DFT results

HSE gives the carbon-yttrium pair (C_O–Y_Zr) in monoclinic zirconium dioxide (space group P21/c) (charge +2, spin 1/2, on the O site with 3 Zr at a mean 2.09 Å, about C1 symmetry, nucleus: Zr with 6 O at 2.07 to 2.24 Å and 1 C at 2.31 Å, 2.31 Å from the atom with the most spin) a net f spin on the atom (in its PAW sphere) of 0.002 electrons.